Computed values

| Crystal | System | Functional | Remark | Result |
|---|---|---|---|---|
| SiH4 adsorption complex on hydroxylated wz-ZnO(10-10) (3.0 terminal OH/nm², 3.0 bridging OH/nm², 3.0 H2O/nm²) | coverage 0.75 per nm², intact | r²SCAN+rVV10 | - | net atoms-in-molecules (Bader) charge on the adsorbate 0.01 e; vacuum energy level shift on adsorption 0.00 eV |
| CCO/Rh(111) | - | rev-vdW-DF2 | - | net QTAIM charge on the adsorbate -0.33 e; work function change upon adsorption at one adsorbate per 1.01 nm² 0.03 eV; highest-frequency harmonic mode of the adsorbate 2076 cm^-1 |
| Al(CH3)2Cl2* on Al/Rh-terminated RhAl(110) | - | rev-vdW-DF2 | - | net QTAIM charge on the adsorbate -0.60 e; work function change upon adsorption at one adsorbate per 1.01 nm² 0.16 eV; highest-frequency harmonic mode of the adsorbate 3013 cm^-1 |
| Si2H6 on bare beta-Ga2O3(010) | coverage 0.73 per nm², intact | r²SCAN+rVV10 | the surface is metastable, as it has a lower form; at best metastable, as a reacted form is lower in r2SCAN+rVV10; some Bader basins are ill defined | net atoms-in-molecules (Bader) charge on the adsorbate 0.15 e |
| RuCl(CO) adsorbed on Ru(0001) | - | rev-vdW-DF2 | - | net QTAIM charge on the adsorbate -0.54 e; work function change upon adsorption at one adsorbate per 1.02 nm² 0.16 eV; highest-frequency harmonic mode of the adsorbate 1769 cm^-1 |
| Mo(PF3)3 adsorbed on the Si-terminated (10-11) surface of hexagonal MoSi2 | - | rev-vdW-DF2 | - | net QTAIM charge on the adsorbate -0.14 e; work function change upon adsorption at one adsorbate per 1.78 nm² 0.42 eV; highest-frequency harmonic mode of the adsorbate 848 cm^-1 |
| HexSH adsorbed on bare Co(0001) | coverage 0.68 per nm², intact | r²SCAN+rVV10 | at best metastable, as a reacted form is lower in r2SCAN+rVV10 | net atoms-in-molecules (Bader) charge on the adsorbate -0.09 e; ΔΦ_ads -1.00 eV; magnitude of the net Hirshfeld spin moment on the adsorbate 0.05 μ_B |
| Al(CH3)2* on Al/Ni-terminated NiAl(110) | - | rev-vdW-DF2 | - | net QTAIM charge on the adsorbate 0.48 e; work function change upon adsorption at one adsorbate per 0.94 nm² -0.14 eV; highest-frequency harmonic mode of the adsorbate 2989 cm^-1 |
| CO2 on fluorinated m-HfO2(001) (7.6 bridging F/nm²) | coverage 0.95 per nm², intact | r²SCAN+rVV10 | one of several forms of this termination; the surface is metastable, as it has a lower form | net atoms-in-molecules (Bader) charge on the adsorbate 0.02 e; vacuum energy level shift on adsorption -0.34 eV |
| adsorbed SiI2N(CH3)2 on Si-terminated C54-TiSi2(111) | - | rev-vdW-DF2 | - | net QTAIM charge on the adsorbate -0.62 e; work function change upon adsorption at one adsorbate per 1.36 nm² -0.13 eV; highest-frequency harmonic mode of the adsorbate 3039 cm^-1 |
| (3-aminopropyl)triethoxysilane adsorbed on β-Si3N4(0001) with 6.0 F and 6.0 NH per nm² | coverage 0.67 per nm², intact | r²SCAN+rVV10 | - | net atoms-in-molecules (Bader) charge on the adsorbate 0.06 e; vacuum energy level shift on adsorption -0.33 eV |
| (3-aminopropyl)triethoxysilane adsorbed on bare TiN(100) | coverage 0.56 per nm², intact | r²SCAN+rVV10 | - | net atoms-in-molecules (Bader) charge on the adsorbate -0.09 e; ΔΦ_ads -0.92 eV |
| adsorbed OH on clean CoSi2(111) with a Si–Co–Si triple layer as the outermost layer | coverage 0.91 per nm², intact | r²SCAN+rVV10 | - | net atoms-in-molecules (Bader) charge on the adsorbate -0.77 e; ΔΦ_ads -0.30 eV; magnitude of the net Hirshfeld spin moment on the adsorbate 0.00 μ_B |
| pyridine adsorbed on fluorinated rutile SnO2(110), with 4.7 terminal F and 4.7 bridging F per nm² | coverage 0.78 per nm², intact | r²SCAN+rVV10 | - | net atoms-in-molecules (Bader) charge on the adsorbate 0.26 e; vacuum energy level shift on adsorption -1.61 eV |
| ScCp adsorbed on Al/Sc-terminated Al3Sc(111) | - | rev-vdW-DF2 | - | net QTAIM charge on the adsorbate 0.76 e; work function change upon adsorption at one adsorbate per 1.16 nm² -0.60 eV; highest-frequency harmonic mode of the adsorbate 3138 cm^-1 |
| Mo(NH)(CO)4/β-Mo2N(001) (mixed Mo/N termination) | - | rev-vdW-DF2 | some starts fell apart, so it may be short-lived | net QTAIM charge on the adsorbate -2.47 e; work function change upon adsorption at one adsorbate per 1.62 nm² 0.60 eV; highest-frequency harmonic mode of the adsorbate 3359 cm^-1 |